Computed values

Formula & Space group & Theory & Result \\
\hline
K$_3$CeU$_3$S$_8$ & R$\bar{3}$m & r²SCAN+rVV10 & number of electrons in occupied 3p states per K atom 6.0; occupied K 3p band centre relative to E$_F$ -14.93 eV; number of electrons in occupied 5d states per Ce atom 1.8; number of electrons in occupied 4f states per Ce atom 1.2; occupied Ce 4f band centre relative to E$_F$ -0.66 eV; number of electrons in occupied 6d states per U atom 2.1 \\
LaRh$_2$O$_5$ & Pnma & DFT (r2SCAN) & number of electrons in occupied 5d states per La atom 1.1; occupied La 5d band centre relative to E$_F$ -4.27 eV; number of electrons in occupied 4f states per La atom 0.2; occupied La 4f band centre relative to E$_F$ -3.04 eV; number of electrons in occupied 4d states per Rh atom 7.1; occupied Rh 4d band centre relative to E$_F$ -2.98 eV \\
Sr$_2$Sn & Pnma & DFT (r2SCAN) & number of electrons in occupied 5s states per Sn atom 1.7; Sn 5s-band center vs. VBM (occupied states) -6.45 eV; number of electrons in occupied 5p states per Sn atom 4.5; Sn 5p-band center vs. VBM (occupied states) -0.99 eV \\
NdMg$_5$Ni & Cmcm & DFT (r2SCAN) & number of electrons in occupied 5d states per Nd atom 3.1; occupied Nd 5d band centre relative to E$_F$ -1.67 eV; number of electrons in occupied 3d states per Ni atom 9.0; occupied Ni 3d band centre relative to E$_F$ -1.57 eV \\
Cs$_2$TiTeSe$_2$ & Cmcm & r²SCAN+rVV10 & number of electrons in occupied 5p states per Te atom 4.9; Te 5p-band center vs. VBM (occupied states) -1.10 eV; number of electrons in occupied 4p states per Se atom 4.8; Se 4p-band center vs. VBM (occupied states) -2.02 eV \\
Pd3CuGa4 & R3 & DFT (r2SCAN) & number of electrons in occupied 4p states per Ga atom 2.2; occupied Ga 4p band centre relative to E$_F$ -4.34 eV \\
C$_{12}$H$_{10}$Br$_2$O$_3$ & P$\bar{1}$ & r²SCAN+rVV10 & number of electrons in occupied 2p states per C atom 2.7; C 2p-band center vs. VBM (occupied states) -4.90 eV; number of electrons in occupied 1s states per H atom 0.7; H 1s-band center vs. VBM (occupied states) -5.58 eV; number of electrons in occupied 2p states per O atom 4.5; O 2p-band center vs. VBM (occupied states) -3.64 eV \\
VNi$_7$Sb$_2$As$_2$ & I4/mmm & DFT (r2SCAN) & number of electrons in occupied 3d states per V atom 3.9; occupied V 3d band centre relative to E$_F$ -2.88 eV; number of electrons in occupied 3d states per Ni atom 8.8; occupied Ni 3d band centre relative to E$_F$ -2.53 eV; number of electrons in occupied 5s states per Sb atom 1.8; occupied Sb 5s band centre relative to E$_F$ -9.65 eV \\
Ba3Ga4Al4 & Immm & DFT (r2SCAN) & number of electrons in occupied 3p states per Al atom 2.3; occupied Al 3p band centre relative to E$_F$ -2.60 eV \\
ZnNi$_3$O$_7$ & R$\bar{3}$ & r²SCAN+U & number of electrons in occupied 3d states per Zn atom 9.9; Zn 3d-band center vs. VBM (occupied states) -4.41 eV; number of electrons in occupied 3d states per Ni atom 7.9; Ni 3d-band center vs. VBM (occupied states) -3.71 eV; number of electrons in occupied 2p states per O atom 4.9; O 2p-band center vs. VBM (occupied states) -3.07 eV \\
Sr$_2$Cu$_4$As$_3$P & P$\bar{4}$m2 & DFT (r2SCAN) & number of electrons in occupied 3p states per P atom 4.0; occupied P 3p band centre relative to E$_F$ -3.64 eV \\
C6H15N3O7 & P21 & r²SCAN+rVV10 & number of electrons in occupied 2p states per N atom 3.2; N 2p-band center vs. VBM (occupied states) -7.01 eV \\